Computed values

cubic MgS [Fm-3m] (temperature: 300, grain: 20) was studied in Boltzmann equation in PET-MAD, on a structure that the potential relaxed and DFT didn't, where its mean lattice thermal conductivity κ$_L$ at 300 K (BTE, machine learning potential) equals 17.76 W/mK, its κ$_{ph}$ at 300 K along the most thermally conductive direction, from the BTE using a machine learning potential (MLP) equals 17.76 W/mK, its lowest principal lattice thermal conductivity (LTC) at 300 K from a phonon BTE calculation with a machine learning potential (MLP) equals 17.76 W/mK, its ratio of κ$_L$ along the most conductive direction to that along the least conductive at 300 K (Boltzmann transport, ML interatomic potential) equals 1.00, its average isotopically pure lattice thermal conductivity at 300 K (BTE, machine-learning potential) equals 18.70 W/mK and its average fractional linewidth Γ/ω at T = 300 K from the phonon BTE with an ML potential equals 1.30 %.

Within Boltzmann equation in PET-MAD, on a structure that the potential relaxed and DFT didn't, monoclinic V$_2$MgO$_6$ [C2/m] (temperature: 300) is found to have a mean lattice thermal conductivity κ$_L$ at 300 K (BTE, machine learning potential) of 4.61 W/mK, a κ$_{ph}$ at 300 K along the most thermally conductive direction, from the BTE using a machine learning potential (MLP) of 6.24 W/mK, a lowest principal lattice thermal conductivity (LTC) at 300 K from a phonon BTE calculation with a machine learning potential (MLP) of 3.19 W/mK, a ratio of κ$_L$ along the most conductive direction to that along the least conductive at 300 K (Boltzmann transport, ML interatomic potential) of 1.96, an average isotopically pure lattice thermal conductivity at 300 K (BTE, machine-learning potential) of 4.62 W/mK and an average fractional linewidth Γ/ω at T = 300 K from the phonon BTE with an ML potential of 3.83 %.

Within Boltzmann equation in PET-MAD, on a structure that the potential relaxed and DFT didn't, CsTlBa2V2O8 [P21] (temperature: 300) is found to have a mean lattice thermal conductivity κ$_L$ at 300 K (BTE, machine learning potential) of 0.55 W/mK, a κ$_{ph}$ at 300 K along the most thermally conductive direction, from the BTE using a machine learning potential (MLP) of 0.64 W/mK, a lowest principal lattice thermal conductivity (LTC) at 300 K from a phonon BTE calculation with a machine learning potential (MLP) of 0.47 W/mK, a ratio of κ$_L$ along the most conductive direction to that along the least conductive at 300 K (Boltzmann transport, ML interatomic potential) of 1.37, an average isotopically pure lattice thermal conductivity at 300 K (BTE, machine-learning potential) of 0.55 W/mK and an average fractional linewidth Γ/ω at T = 300 K from the phonon BTE with an ML potential of 7.59 %.

Within Boltzmann equation in PET-MAD, on a structure that the potential relaxed and DFT didn't, tetragonal LaAsO$_4$ [I4$_1$/amd] (temperature: 300) is found to have a mean lattice thermal conductivity κ$_L$ at 300 K (BTE, machine learning potential) of 8.65 W/mK, a κ$_{ph}$ at 300 K along the most thermally conductive direction, from the BTE using a machine learning potential (MLP) of 11.59 W/mK, a lowest principal lattice thermal conductivity (LTC) at 300 K from a phonon BTE calculation with a machine learning potential (MLP) of 7.18 W/mK, a ratio of κ$_L$ along the most conductive direction to that along the least conductive at 300 K (Boltzmann transport, ML interatomic potential) of 1.61, an average isotopically pure lattice thermal conductivity at 300 K (BTE, machine-learning potential) of 8.66 W/mK and an average fractional linewidth Γ/ω at T = 300 K from the phonon BTE with an ML potential of 1.41 %.

Within Boltzmann equation in PET-MAD, on a structure that the potential relaxed and DFT didn't, trigonal Th$_2$CN$_4$ [P-3m1] (temperature: 300) is found to have a mean lattice thermal conductivity κ$_L$ at 300 K (BTE, machine learning potential) of 6.39 W/mK, a κ$_{ph}$ at 300 K along the most thermally conductive direction, from the BTE using a machine learning potential (MLP) of 7.44 W/mK, a lowest principal lattice thermal conductivity (LTC) at 300 K from a phonon BTE calculation with a machine learning potential (MLP) of 4.28 W/mK, a ratio of κ$_L$ along the most conductive direction to that along the least conductive at 300 K (Boltzmann transport, ML interatomic potential) of 1.74, an average isotopically pure lattice thermal conductivity at 300 K (BTE, machine-learning potential) of 6.39 W/mK and an average fractional linewidth Γ/ω at T = 300 K from the phonon BTE with an ML potential of 3.55 %.

Within Boltzmann equation in PET-MAD, on a structure that the potential relaxed and DFT didn't, OsP2 [Pnnm] (temperature: 300) is found to have a mean lattice thermal conductivity κ$_L$ at 300 K (BTE, machine learning potential) of 36.50 W/mK, a κ$_{ph}$ at 300 K along the most thermally conductive direction, from the BTE using a machine learning potential (MLP) of 37.64 W/mK, a lowest principal lattice thermal conductivity (LTC) at 300 K from a phonon BTE calculation with a machine learning potential (MLP) of 35.46 W/mK, a ratio of κ$_L$ along the most conductive direction to that along the least conductive at 300 K (Boltzmann transport, ML interatomic potential) of 1.06, an average isotopically pure lattice thermal conductivity at 300 K (BTE, machine-learning potential) of 37.18 W/mK and an average fractional linewidth Γ/ω at T = 300 K from the phonon BTE with an ML potential of 0.56 %.

Within Boltzmann equation in PET-MAD, on a structure that the potential relaxed and DFT didn't, CdGeAs2 [I-42d] (temperature: 300, grain: 50) is found to have a mean lattice thermal conductivity κ$_L$ at 300 K (BTE, machine learning potential) of 8.27 W/mK, a κ$_{ph}$ at 300 K along the most thermally conductive direction, from the BTE using a machine learning potential (MLP) of 8.40 W/mK, a lowest principal lattice thermal conductivity (LTC) at 300 K from a phonon BTE calculation with a machine learning potential (MLP) of 8.21 W/mK, a ratio of κ$_L$ along the most conductive direction to that along the least conductive at 300 K (Boltzmann transport, ML interatomic potential) of 1.02, an average isotopically pure lattice thermal conductivity at 300 K (BTE, machine-learning potential) of 8.37 W/mK and an average fractional linewidth Γ/ω at T = 300 K from the phonon BTE with an ML potential of 1.24 %. Experimentally, it has a thermal conductivity of 4.18 W/(m K) (alternative value 6.69).

tetragonal NiMgO$_2$ [I4$_1$/amd] (temperature: 300) was studied in Boltzmann equation in PET-OMat, on a structure that the potential relaxed and DFT didn't, where its mean lattice thermal conductivity κ$_L$ at 300 K (BTE, machine learning potential) equals 26.83 W/mK, its κ$_{ph}$ at 300 K along the most thermally conductive direction, from the BTE using a machine learning potential (MLP) equals 27.35 W/mK, its lowest principal lattice thermal conductivity (LTC) at 300 K from a phonon BTE calculation with a machine learning potential (MLP) equals 25.80 W/mK, its ratio of κ$_L$ along the most conductive direction to that along the least conductive at 300 K (Boltzmann transport, ML interatomic potential) equals 1.06, its average isotopically pure lattice thermal conductivity at 300 K (BTE, machine-learning potential) equals 27.40 W/mK and its average fractional linewidth Γ/ω at T = 300 K from the phonon BTE with an ML potential equals 1.43 %.

orthorhombic AlBa$_{11}$Sb$_3$As$_6$ [Iba2] (temperature: 300) was studied in Boltzmann equation in PET-MAD, on a structure that the potential relaxed and DFT didn't, where its mean lattice thermal conductivity κ$_L$ at 300 K (BTE, machine learning potential) equals 0.30 W/mK, its κ$_{ph}$ at 300 K along the most thermally conductive direction, from the BTE using a machine learning potential (MLP) equals 0.32 W/mK, its lowest principal lattice thermal conductivity (LTC) at 300 K from a phonon BTE calculation with a machine learning potential (MLP) equals 0.27 W/mK, its ratio of κ$_L$ along the most conductive direction to that along the least conductive at 300 K (Boltzmann transport, ML interatomic potential) equals 1.15, its average isotopically pure lattice thermal conductivity at 300 K (BTE, machine-learning potential) equals 0.30 W/mK and its average fractional linewidth Γ/ω at T = 300 K from the phonon BTE with an ML potential equals 6.39 %.

Within Boltzmann equation in PET-MAD, on a structure that the potential relaxed and DFT didn't, tetragonal ZnYAsO [P4/nmm] (temperature: 300) is found to have a mean lattice thermal conductivity κ$_L$ at 300 K (BTE, machine learning potential) of 4.87 W/mK, an average isotopically pure lattice thermal conductivity at 300 K (BTE, machine-learning potential) of 4.89 W/mK, an average fractional linewidth Γ/ω at T = 300 K from the phonon BTE with an ML potential of 3.10 %, a MLIP-BTE fraction of phonon thermal conductivity arising from intermode tunneling at 300 K of 4.00 %, a four-phonon scattering fraction for heat-carrying phonons at 300 K (BTE, MLIP) of 6.0 % and a Λ$_{50}$ at 300 K (phonon BTE, MLIP) of 14.0 nm.

Within Boltzmann equation in PET-MAD, on a structure that the potential relaxed and DFT didn't, CuInTe2 [P-4m2] (temperature: 300) is found to have a mean lattice thermal conductivity κ$_L$ at 300 K (BTE, machine learning potential) of 9.71 W/mK, a κ$_{ph}$ at 300 K along the most thermally conductive direction, from the BTE using a machine learning potential (MLP) of 10.32 W/mK, a lowest principal lattice thermal conductivity (LTC) at 300 K from a phonon BTE calculation with a machine learning potential (MLP) of 8.49 W/mK, a ratio of κ$_L$ along the most conductive direction to that along the least conductive at 300 K (Boltzmann transport, ML interatomic potential) of 1.21, an average isotopically pure lattice thermal conductivity at 300 K (BTE, machine-learning potential) of 9.85 W/mK and an average fractional linewidth Γ/ω at T = 300 K from the phonon BTE with an ML potential of 1.40 %. Experiment gives CuInTe2 (chalcopyrite, I-42d) a thermal conductivity of 4.9 W/(m K) (300 K).

Lu2O3 [R-3c] (temperature: 300) was studied in Boltzmann equation in PET-MAD, on a structure that the potential relaxed and DFT didn't, where its mean lattice thermal conductivity κ$_L$ at 300 K (BTE, machine learning potential) equals 14.48 W/mK, its κ$_{ph}$ at 300 K along the most thermally conductive direction, from the BTE using a machine learning potential (MLP) equals 15.08 W/mK, its lowest principal lattice thermal conductivity (LTC) at 300 K from a phonon BTE calculation with a machine learning potential (MLP) equals 14.18 W/mK, its ratio of κ$_L$ along the most conductive direction to that along the least conductive at 300 K (Boltzmann transport, ML interatomic potential) equals 1.06, its average isotopically pure lattice thermal conductivity at 300 K (BTE, machine-learning potential) equals 14.48 W/mK and its average fractional linewidth Γ/ω at T = 300 K from the phonon BTE with an ML potential equals 1.79 %. When Lu2O3 (Ia-3) is measured, the thermal conductivity is 12.6 W/(m K) (single crystal, undoped).

Within Boltzmann equation in PET-MAD, on a structure that the potential relaxed and DFT didn't, triclinic AlGaOs$_2$FeSi$_3$ [P-1] (temperature: 300) is found to have a mean lattice thermal conductivity κ$_L$ at 300 K (BTE, machine learning potential) of 5.44 W/mK, a κ$_{ph}$ at 300 K along the most thermally conductive direction, from the BTE using a machine learning potential (MLP) of 5.90 W/mK, a lowest principal lattice thermal conductivity (LTC) at 300 K from a phonon BTE calculation with a machine learning potential (MLP) of 4.68 W/mK, a ratio of κ$_L$ along the most conductive direction to that along the least conductive at 300 K (Boltzmann transport, ML interatomic potential) of 1.26, an average isotopically pure lattice thermal conductivity at 300 K (BTE, machine-learning potential) of 5.49 W/mK and an average fractional linewidth Γ/ω at T = 300 K from the phonon BTE with an ML potential of 1.13 %.

Within Boltzmann equation in PET-MAD, on a structure that the potential relaxed and DFT didn't, GaAl2As3 [I-4m2] (temperature: 300) is found to have a mean lattice thermal conductivity κ$_L$ at 300 K (BTE, machine learning potential) of 40.79 W/mK, a κ$_{ph}$ at 300 K along the most thermally conductive direction, from the BTE using a machine learning potential (MLP) of 44.14 W/mK, a lowest principal lattice thermal conductivity (LTC) at 300 K from a phonon BTE calculation with a machine learning potential (MLP) of 34.09 W/mK, a ratio of κ$_L$ along the most conductive direction to that along the least conductive at 300 K (Boltzmann transport, ML interatomic potential) of 1.29, an average isotopically pure lattice thermal conductivity at 300 K (BTE, machine-learning potential) of 41.32 W/mK and an average fractional linewidth Γ/ω at T = 300 K from the phonon BTE with an ML potential of 0.37 %.

Within Boltzmann equation in PET-MAD, on a structure that the potential relaxed and DFT didn't, rhombohedral GaIn$_4$YN$_6$ [R3m] (temperature: 300, grain: 50) is found to have a mean lattice thermal conductivity κ$_L$ at 300 K (BTE, machine learning potential) of 22.03 W/mK, a κ$_{ph}$ at 300 K along the most thermally conductive direction, from the BTE using a machine learning potential (MLP) of 23.11 W/mK, a lowest principal lattice thermal conductivity (LTC) at 300 K from a phonon BTE calculation with a machine learning potential (MLP) of 21.50 W/mK, a ratio of κ$_L$ along the most conductive direction to that along the least conductive at 300 K (Boltzmann transport, ML interatomic potential) of 1.07, an average isotopically pure lattice thermal conductivity at 300 K (BTE, machine-learning potential) of 22.14 W/mK and an average fractional linewidth Γ/ω at T = 300 K from the phonon BTE with an ML potential of 0.50 %.

monoclinic AuCa$_2$P [P2$_1$/m] (temperature: 300) was studied in Boltzmann equation in PET-MAD, on a structure that the potential relaxed and DFT didn't, where its mean lattice thermal conductivity κ$_L$ at 300 K (BTE, machine learning potential) equals 2.24 W/mK, its κ$_{ph}$ at 300 K along the most thermally conductive direction, from the BTE using a machine learning potential (MLP) equals 2.30 W/mK, its lowest principal lattice thermal conductivity (LTC) at 300 K from a phonon BTE calculation with a machine learning potential (MLP) equals 2.16 W/mK, its ratio of κ$_L$ along the most conductive direction to that along the least conductive at 300 K (Boltzmann transport, ML interatomic potential) equals 1.07, its average isotopically pure lattice thermal conductivity at 300 K (BTE, machine-learning potential) equals 2.25 W/mK and its average fractional linewidth Γ/ω at T = 300 K from the phonon BTE with an ML potential equals 2.14 %.